DFT results

Si(OEt)4 adsorbed on Si(100)-(2×1), with one F on each dimer atom, coverage 0.85 per nm², intact | r2SCAN+rVV10 (remark: not checked against measurements; at best metastable, as a reacted form is lower in r2SCAN+rVV10) | adsorption energy E_ads (negative = exothermic) -0.59 eV
adsorbed acetylacetonato complex Zn(C2H5)(acac) on Cu(111), acac: acetylacetonate | RPBE//rev-vdW-DF2 (remark: the same calculation in rev-vdW-DF2 missed its lab check) | E_ads (negative if bound) 0.58 eV | formation energy relative to Zn(s), CH4(g), H2O(g) and H2(g) 8.37 eV
HfCp(NMe2)3 adsorbed on bare monoclinic WO3(001), coverage 0.92 per nm², intact | rev-vdW-DF2//r2SCAN+rVV10 (remark: not checked against measurements; the gap nearly closes, so it's sensitive to the cell and method) | adsorption energy E_ads (negative = exothermic) -1.86 eV
HF adsorbed on Si0.5Ge0.5(100)-(2×1), with one H on each dimer atom, coverage 0.82 per nm², intact | RPA@PBEsol//r2SCAN+rVV10 (remark: not checked against measurements; one random arrangement of the alloy) | adsorption energy E_ads (negative = exothermic) -0.11 eV
Mn(MeCp)(CO)3 adsorbed on hydroxylated α-Al2O3(0001), with 15.3 bridging OH per nm², coverage 0.73 per nm², intact | rev-vdW-DF2//r2SCAN+rVV10 (remark: not checked against measurements) | adsorption energy E_ads (negative = exothermic) -0.75 eV
benzotriazole adsorbed on Ru(0001), with a full layer of H in fcc hollows, coverage 0.99 per nm², intact | rev-vdW-DF2 (remark: not checked against measurements) | adsorption energy E_ads (negative = exothermic) -0.65 eV
HCl adsorbed on the (10-10) face of β-Si3N4 carrying 4.5 × 10¹⁴ cm⁻² NH2 and 4.5 × 10¹⁴ cm⁻² NH, coverage 0.76 per nm², intact | rev-vdW-DF2//r2SCAN+rVV10 (remark: not checked against measurements; at best metastable, as a reacted form is lower in r2SCAN+rVV10) | adsorption energy E_ads (negative = exothermic) -0.21 eV
HCHO adsorbed on bare NiAl(110), coverage 1.08 per nm², intact | vdW-DF2 (remark: the same calculation in r2SCAN+rVV10 missed its lab check) | adsorption energy E_ads (negative = exothermic) -0.89 eV